Calculated properties

Q: What does LAK on r²SCAN geometries give for AlAs (space group F-43m) doped with Ge to 1.4×10²¹ cm⁻³ (6.25% substitution of As) (neutral dopants in a periodic supercell, undoped r2SCAN lattice parameters, without SOC) (remark: not checked against measurements)?
A: The shift on doping of the lowest level into which the valence band edge splits is -0.480 eV, the spectral weight of the lowest level into which the valence band edge splits is 18 %, the shift on doping of the second-lowest level into which the valence band edge splits is 0.302 eV and the spectral weight of the second-lowest level into which the valence band edge splits is 81 %.

Q: What does LAK on r²SCAN geometries give for GaAs (F-43m) with Hg replacing 1.56% of the Ga atoms (3.4×10²⁰ cm⁻³) (neutral dopants in a periodic supercell, undoped r2SCAN lattice parameters, without SOC) (remark: not checked against measurements)?
A: The shift on doping of the lowest level into which the valence band edge splits is -0.322 eV, the spectral weight of the lowest level into which the valence band edge splits is 17 %, the shift on doping of the second-lowest level into which the valence band edge splits is 0.123 eV and the spectral weight of the second-lowest level into which the valence band edge splits is 81 %.

Task: estimate the LAK on r²SCAN geometries result for orthorhombic MgZnO2 (Pmc2₁) doped with In at 3.12% of the Zn sites, i.e. 6.6×10²⁰ In per cm³ (long-range-ordered alloy, regularly spaced neutral dopants, constrained to the pristine r2SCAN cell, no SO coupling) (remark: not checked against measurements).
Answer: shift on doping of the lowest level into which the valence band edge splits -0.065 eV, spectral weight of the lowest level into which the valence band edge splits 34 %, shift on doping of the second-lowest level into which the valence band edge splits 0.016 eV and spectral weight of the second-lowest level into which the valence band edge splits 60 %

Q: What does r2SCAN meta-GGA give for AlP (F-43m) with Zn on 1.56% of the Al sites (3.8×10²⁰ cm⁻³) (periodic array of neutral dopants, at the undoped r2SCAN lattice, no spin-orbit coupling) (remark: not checked against measurements)?
A: The shift on doping of the lowest level into which the valence band edge splits is -0.228 eV, the spectral weight of the lowest level into which the valence band edge splits is 17 %, the shift on doping of the second-lowest level into which the valence band edge splits is 0.094 eV and the spectral weight of the second-lowest level into which the valence band edge splits is 82 %.

Q: What does HSE06 on r²SCAN geometries give for Pmc21 MgZnO2 doped with 2.6×10^21 cm^-3 Hf on Mg sites (12.5% substitution) (ordered alloy, neutral dopant supercell, cell not relaxed after doping (undoped r2SCAN lattice), m site, no spin-orbit) (remark: not checked against measurements; the host is distorted throughout the cell)?
A: The shift on doping of the lowest level into which the valence band edge splits is -0.441 eV, the spectral weight of the lowest level into which the valence band edge splits is 32 %, the shift on doping of the second-lowest level into which the valence band edge splits is 0.014 eV and the spectral weight of the second-lowest level into which the valence band edge splits is 41 %.

Q: What does HSE06 on r²SCAN geometries give for ZnSe (space group F-43m) doped with Cu to 1.4×10²¹ cm⁻³ (6.25% substitution of Zn) (neutral dopants in a periodic supercell, undoped r2SCAN lattice parameters, without SOC) (remark: not checked against measurements)?
A: The shift on doping of the lowest level into which the valence band edge splits (minority spin) is -0.503 eV, the spectral weight of the lowest level into which the valence band edge splits (minority spin) is 19 %, the shift on doping of the second-lowest level into which the valence band edge splits (minority spin) is 0.378 eV and the spectral weight of the second-lowest level into which the valence band edge splits (minority spin) is 79 %.

Q: What does r2SCAN meta-GGA give for anatase TiO2 (I41/amd) with F on 3.12% of the O sites (1.8×10²¹ cm⁻³) (periodic array of neutral dopants, at the undoped r2SCAN lattice, no spin-orbit coupling) (remark: not checked against measurements)?
A: The shift on doping of the lowest level into which the valence band edge splits is -0.134 eV, the spectral weight of the lowest level into which the valence band edge splits is 22 %, the shift on doping of the second-lowest level into which the valence band edge splits is -0.061 eV and the spectral weight of the second-lowest level into which the valence band edge splits is 67 %.

Q: What does TASK on r²SCAN geometries give for Zn2SnO4 (P4122) with W on 12.5% of the Sn sites (1.5×10²¹ cm⁻³) (periodic array of neutral dopants, at the undoped r2SCAN lattice, no spin-orbit coupling) (remark: not checked against measurements)?
A: The shift on doping of the lowest level into which the valence band edge splits (majority spin) is -0.096 eV, the spectral weight of the lowest level into which the valence band edge splits (majority spin) is 19 %, the shift on doping of the second-lowest level into which the valence band edge splits (majority spin) is 0.009 eV and the spectral weight of the second-lowest level into which the valence band edge splits (majority spin) is 77 %.

Q: What does HSE06 on r²SCAN geometries give for the monoclinic β polymorph of Ga2O3 (C2/m) with Ga-site Bi doping (site fraction 4.17%, dopant density 1.6×10²¹/cm³) (uncharged dopants in a regular array, each next to 6 oxygen atoms, r2SCAN lattice as before doping, mirror-only site symmetry, SOC ignored) (remark: not checked against measurements)?
A: The shift on doping of the lowest level into which the valence band edge splits is -0.057 eV, the spectral weight of the lowest level into which the valence band edge splits is 16 %, the shift on doping of the second-lowest level into which the valence band edge splits is 0.004 eV and the spectral weight of the second-lowest level into which the valence band edge splits is 73 %.

Task: estimate the r2SCAN meta-GGA result for ZnO (hexagonal, P63mc) with 2.78% Mn occupancy on the Zn site (1.2×10²¹ cm⁻³) (neutral dopants in a periodic supercell, undoped r2SCAN lattice parameters, without SOC) (remark: not checked against measurements).
Answer: shift on doping of the lowest level into which the valence band edge splits (majority spin) -0.077 eV, spectral weight of the lowest level into which the valence band edge splits (majority spin) 81 %, shift on doping of the second-lowest level into which the valence band edge splits (majority spin) 0.904 eV and spectral weight of the second-lowest level into which the valence band edge splits (majority spin) 15 %

Task: estimate the HSE06 on r²SCAN geometries result for Pmc21 MgZnO2 doped with 1.3×10^21 cm^-3 Ge on Zn sites (6.25% substitution) (ordered alloy, neutral dopant supercell, cell not relaxed after doping (undoped r2SCAN lattice), m site, no spin-orbit) (remark: not checked against measurements; another form is close in energy, and other methods may prefer it).
Answer: shift on doping of the lowest level into which the valence band edge splits -0.243 eV, spectral weight of the lowest level into which the valence band edge splits 14 %, shift on doping of the second-lowest level into which the valence band edge splits 0.053 eV and spectral weight of the second-lowest level into which the valence band edge splits 66 %

Q: What does LAK on r²SCAN geometries give for Zn2SnO4 (P4122) doped with Ti on 3.12% of the Zn sites (7.7×10²⁰ cm⁻³) (neutral impurity under periodic boundary conditions, site surrounded by 6 O, cell held at the undoped r2SCAN lattice, without spin-orbit coupling) (remark: not checked against measurements)?
A: The shift on doping of the lowest level into which the valence band edge splits (majority spin) is -0.235 eV, the spectral weight of the lowest level into which the valence band edge splits (majority spin) is 7 %, the shift on doping of the second-lowest level into which the valence band edge splits (majority spin) is -0.005 eV and the spectral weight of the second-lowest level into which the valence band edge splits (majority spin) is 83 %.

Q: What does TASK on r²SCAN geometries give for GaN in the P63mc structure containing 6.1×10²⁰ phosphorus impurities per cubic centimeter on 1.39% of the nitrogen lattice positions (neutral dopants in a periodic supercell, undoped r2SCAN lattice parameters, without SOC) (remark: not checked against measurements)?
A: The shift on doping of the lowest level into which the valence band edge splits is -0.154 eV, the spectral weight of the lowest level into which the valence band edge splits is 31 %, the shift on doping of the second-lowest level into which the valence band edge splits is 0.153 eV and the spectral weight of the second-lowest level into which the valence band edge splits is 63 %.

Task: estimate the HSE06 on r²SCAN geometries result for InAs (F-43m) with Cl replacing 3.12% of the As atoms (5.6×10²⁰ cm⁻³) (periodic array of neutral dopants, at the undoped r2SCAN+rVV10 lattice, site symmetry mm2, no spin-orbit coupling) (remark: not checked against measurements; the host is distorted throughout the cell).
Answer: shift on doping of the lowest level into which the valence band edge splits -0.097 eV, spectral weight of the lowest level into which the valence band edge splits 59 %, shift on doping of the second-lowest level into which the valence band edge splits 0.022 eV and spectral weight of the second-lowest level into which the valence band edge splits 29 %

Q: What does LAK on r²SCAN geometries give for Pmc21 MgZnO2 doped with 2.6×10^21 cm^-3 Cl on O sites (6.25% substitution) (ordered alloy, periodic array of neutral dopants, site beside 2 Mg and 2 Zn, at the undoped r2SCAN lattice, site symmetry m, no spin-orbit coupling) (remark: not checked against measurements; another form is close in energy, and other methods may prefer it)?
A: The shift on doping of the lowest level into which the valence band edge splits is -0.465 eV, the spectral weight of the lowest level into which the valence band edge splits is 13 %, the shift on doping of the second-lowest level into which the valence band edge splits is -0.064 eV and the spectral weight of the second-lowest level into which the valence band edge splits is 75 %.

Task: estimate the LAK on r²SCAN geometries result for ZnO in the P63mc structure containing 5.9×10²⁰ manganese impurities per cubic centimeter on 1.39% of the zinc lattice positions (neutral dopants in a periodic supercell, undoped r2SCAN lattice parameters, without SOC) (remark: not checked against measurements).
Answer: shift on doping of the lowest level into which the valence band edge splits (majority spin) -0.036 eV, spectral weight of the lowest level into which the valence band edge splits (majority spin) 86 %, shift on doping of the second-lowest level into which the valence band edge splits (majority spin) 0.821 eV and spectral weight of the second-lowest level into which the valence band edge splits (majority spin) 9 %

Q: What does r2SCAN meta-GGA give for 4H-SiC (space group P6₃mc) in which Pb replaces 2.78% of the C atoms (1.3×10²¹ cm⁻³) (neutral dopant in a periodic supercell, hexagonal site with 4 Si neighbors, undoped r2SCAN lattice parameters, 3m site symmetry, without SOC) (remark: not checked against measurements; another form is close in energy, and other methods may prefer it)?
A: The shift on doping of the lowest level into which the valence band edge splits is -0.211 eV, the spectral weight of the lowest level into which the valence band edge splits is 78 %, the shift on doping of the second-lowest level into which the valence band edge splits is 1.554 eV and the spectral weight of the second-lowest level into which the valence band edge splits is 15 %.

Task: estimate the LAK on r²SCAN geometries result for 4H-SiC (space group P6₃mc) in which Zn replaces 6.25% of the Si atoms (3.0×10²¹ cm⁻³) (neutral dopant in a periodic supercell, hexagonal site with 4 C neighbors, undoped r2SCAN lattice parameters, 3m site symmetry, without SOC) (remark: not checked against measurements; another form is close in energy, and other methods may prefer it; its carriers are neither clearly free nor bound; the valence band edge is ill-defined).
Answer: shift on doping of the lowest level into which the valence band edge splits (majority spin) -0.243 eV, spectral weight of the lowest level into which the valence band edge splits (majority spin) 56 %, shift on doping of the second-lowest level into which the valence band edge splits (majority spin) 0.670 eV and spectral weight of the second-lowest level into which the valence band edge splits (majority spin) 36 %

Task: estimate the LAK on r²SCAN geometries result for SiGe (space group F-43m) doped with Mn to 1.5×10²¹ cm⁻³ (6.25% substitution of Si) (long-range-ordered alloy, regularly spaced neutral dopants, constrained to the pristine r2SCAN cell, no SO coupling) (remark: not checked against measurements; its carriers are neither clearly free nor bound; the valence band edge is ill-defined).
Answer: shift on doping of the lowest level into which the valence band edge splits (majority spin) -0.567 eV, spectral weight of the lowest level into which the valence band edge splits (majority spin) 43 %, shift on doping of the second-lowest level into which the valence band edge splits (majority spin) 0.886 eV and spectral weight of the second-lowest level into which the valence band edge splits (majority spin) 52 %

Task: estimate the r2SCAN meta-GGA result for InAs (space group F-43m) doped with Sn to 1.1×10²¹ cm⁻³ (6.25% substitution of As) (ordered neutral dopants, r2SCAN+rVV10 lattice parameters of the pristine host, spin-orbit coupling neglected) (remark: not checked against measurements).
Answer: shift on doping of the lowest level into which the valence band edge splits -0.572 eV, spectral weight of the lowest level into which the valence band edge splits 18 %, shift on doping of the second-lowest level into which the valence band edge splits 0.298 eV and spectral weight of the second-lowest level into which the valence band edge splits 80 %

Task: estimate the LAK on r²SCAN+rVV10 geometries result for HfS2(P-3m1):As_S 2.08%, 6.2×10²⁰ cm⁻³ (neutral dopants periodically arranged in the layered bulk, cell fixed to the undoped r2SCAN+rVV10 one, spin-orbit interaction omitted) (remark: not checked against measurements; the valence band edge is ill-defined).
Answer: shift on doping of the lowest level into which the valence band edge splits (minority spin) -0.135 eV, spectral weight of the lowest level into which the valence band edge splits (minority spin) 54 %, shift on doping of the second-lowest level into which the valence band edge splits (minority spin) 0.062 eV, spectral weight of the second-lowest level into which the valence band edge splits (minority spin) 21 %, shift on doping of the third-lowest level into which the valence band edge splits (minority spin) 0.964 eV and spectral weight of the third-lowest level into which the valence band edge splits (minority spin) 17 %

Q: What does r²SCAN on r²SCAN+rVV10 geometries give for 2H-WS2 (P63/mmc) substitutionally doped with carbon to 7.7×10²⁰ cm⁻³ (2.08% of the sulfur sites) (neutral dopants periodically arranged in the layered bulk, cell fixed to the undoped r2SCAN+rVV10 one, spin-orbit interaction omitted) (remark: not checked against measurements; the valence band edge is ill-defined)?
A: The shift on doping of the lowest level into which the valence band edge splits is -0.274 eV, the spectral weight of the lowest level into which the valence band edge splits is 60 %, the shift on doping of the second-lowest level into which the valence band edge splits is 0.477 eV and the spectral weight of the second-lowest level into which the valence band edge splits is 35 %.